crystal  case  method  remark  result
α-cristobalite SiO2(101) surface with 4.9 single silanol groups per nm²  band of the bend of OH bonded to Si (mixed with the Si-O stretch of OH bonded to Si; the 2nd highest in wavenumber of 3 such; one mode per cell) at the reacting site before the step Zr-O-H* + HfCl4 → Zr-O-HfCl3* + HCl (earlier: ZrCl4 binds at O-H and loses Cl as HCl, then H2O replaces the grafted group's Cl with OH, releasing HCl (three times)), cell area 1.6 nm²  r2SCAN+rVV10  not checked against measurements  integrated IR absorption intensity per cell, polarised along the surface normal 13 km/mol
sulfur-doped 4H-SiC (P6_3mc) containing 1.3×10²¹ cm⁻³ of substitutional S_C (2.78% of that sublattice)  periodic dopant array (neutral), hexagonal site, first shell 4 Si, lattice not relaxed for doping (undoped r2SCAN), Cs point group at the site, without SOC  LAK on r2SCAN geometries  not checked against measurements; another form is close in energy, and other methods may prefer it; one dopant per cell can't show mixed charge states  number of delocalized host-band carriers per dopant atom 0.00